{"compound": "Cs4PrAc3S8", "space_group": "R-3m", "method": "r²SCAN+rVV10", "electron effective mass [m₀]": 0.61}
{"compound": "Ti2Ni2InBi", "space_group": "#122", "method": "r²SCAN", "G [GPa]": 63.9, "Young's modulus of elasticity [GPa]": 164, "Poisson ratio": 0.28, "density ρ [g cm⁻³]": 8.35, "incompressibility K [GPa]": 124, "elastic anisotropy (universal index)": 0.04}
{"compound": "Y2Ga3", "space_group": "Fdd2", "method": "r²SCAN", "ρλ figure of merit along the worst transport axis [×10⁻¹⁶ Ω m²]": 36.9}
{"compound": "Ca8AuP5", "space_group": "#82", "method": "r²SCAN", "hole eff. mass (ab plane) [m₀]": 1.4, "effective hole mass along the crystallographic c axis [m₀]": 1.6}
{"compound": "TaI2Br2", "space_group": "#71", "method": "r²SCAN+rVV10", "Bader volume averaged over Ta sites [Å³]": 14.3, "Bader volume averaged over I sites [Å³]": 39.8, "Bader volume averaged over Br sites [Å³]": 34.4}
{"compound": "RbTl2ZnCl5", "space_group": "#140", "method": "HSE", "calculated smallest direct band-gap energy Eg,dir [eV]": 4.12, "calculated band gap including spin-orbit coupling [eV]": 3.86, "calculated smallest same-k valence-to-conduction gap with SOC [eV]": 3.86}
{"compound": "Cs2TlMoBr6", "space_group": "#225", "method": "r²SCAN+U+rVV10", "5p orbital population per Cs atom (occupied states)": 6.0, "centroid of the occupied Cs 5p PDOS (E_VBM = 0) [eV]": -7.25, "6s orbital population per Tl atom (occupied states)": 1.9, "centroid of the occupied Tl 6s PDOS (E_VBM = 0) [eV]": -3.35, "6p orbital population per Tl atom (occupied states)": 1.0, "4d orbital population per Mo atom (occupied states)": 4.6}
{"compound": "FeCu4ZnAl2", "space_group": "P4/mmm", "method": "r²SCAN", "atomic volume [Å^3/atom]": 12.5}
{"compound": "C4H4N6O4", "space_group": "#14", "method": "r²SCAN+rVV10", "2p orbital population per C atom (occupied states)": 2.2, "centroid of the occupied C 2p PDOS (E_VBM = 0) [eV]": -6.13, "1s orbital population per H atom (occupied states)": 0.4, "centroid of the occupied H 1s PDOS (E_VBM = 0) [eV]": -7.41, "2p orbital population per O atom (occupied states)": 4.4, "centroid of the occupied O 2p PDOS (E_VBM = 0) [eV]": -3.53}
{"compound": "YPd6O8", "space_group": "#225", "method": "HSE", "calculated Eg [eV]": 0.00}
{"compound": "BaRh(SO4)2", "space_group": "#2", "method": "r²SCAN", "atomic volume [Å^3/atom]": 14.1}
{"compound": "Cr4CP2", "space_group": "#189", "method": "r²SCAN", "minimum chromium–carbon bond distance d_min [Å]": 1.97, "minimum chromium–phosphorus bond distance d_min [Å]": 2.36}
{"compound": "ScOsGe2", "space_group": "#55", "method": "r²SCAN", "calculated band gap including spin-orbit coupling [eV]": 0.00}
{"compound": "Ca2NbO3N", "space_group": "#36", "method": "r²SCAN", "electron effective mass mn* (density of states) [m₀]": 2.1, "effective density of states for electrons at T = 300 K [per cm³]": 7.4e+19, "spacing of the two lowest CBs [eV]": 0.04, "mh [m₀]": 5.5, "hole density-of-states effective mass [m₀]": 7.8, "effective valence band density of states (300 K) [per cm³]": 5.5e+20}
{"compound": "Ba8NiPdAu2", "space_group": "#10", "method": "r²SCAN", "5d orbital population per Au atom (occupied states)": 9.8, "EF-referenced center of mass of the occupied Au 5d partial DOS [eV]": -4.90}
{"compound": "Pd3SbO8", "space_group": "R-3m", "system": "121Sb Mössbauer spectrum", "method": "r²SCAN", "Sb isomer shift relative to InSb [mm/s]": 5.93, "e²qQ for Sb [mm/s]": 4.75, "EFG tensor eigenvalue Vzz for Sb [×10²¹ V/m²]": -10.8, "EFG asymmetry parameter η at the Sb site": 0.00}
{"compound": "SbBrF8", "space_group": "#54", "method": "r²SCAN+rVV10", "minimum bromine–fluorine bond distance d_min [Å]": 1.74, "minimum antimony–fluorine bond distance d_min [Å]": 1.87}
{"compound": "MnFe2", "space_group": "#141", "method": "r²SCAN", "EFG tensor eigenvalue Vzz for Mn [×10²¹ V/m²]": -0.83, "EFG asymmetry parameter η at the Mn site": 0.44, "Mn NQCC (absolute value) [MHz]": 6.65, "highest zero-field quadrupole resonance frequency of the Mn nuclei [MHz]": 1.93}
{"compound": "Mg2Pt5Cu", "space_group": "I4/mmm", "method": "r²SCAN", "ρλ figure of merit along the worst transport axis [×10⁻¹⁶ Ω m²]": 9.89}
{"compound": "VFe4Au", "space_group": "#216", "method": "r²SCAN", "nearest-neighbour spacing d(Fe–Fe) [Å]": 2.39, "minimum vanadium–iron bond distance d_min [Å]": 2.82, "minimum iron–gold bond distance d_min [Å]": 2.83}
{"compound": "Sc3NbO", "space_group": "#221", "method": "r²SCAN", "reflectivity at 450 nm [%]": 54, "reflectivity at 550 nm [%]": 54, "reflectivity at 633 nm [%]": 50, "reflectivity at 650 nm [%]": 52}
{"compound": "BaNiPuO6", "space_group": "#14", "method": "r²SCAN+U", "atomic volume [Å^3/atom]": 15.4}
{"compound": "LaZrSn", "space_group": "#129", "method": "r²SCAN", "density ρ [g cm⁻³]": 6.57}
{"compound": "LaMgAg", "space_group": "#187", "method": "r²SCAN", "reflectivity at 450 nm [%]": 49, "reflectivity at 550 nm [%]": 67, "reflectivity at 633 nm [%]": 71, "reflectivity at 650 nm [%]": 72}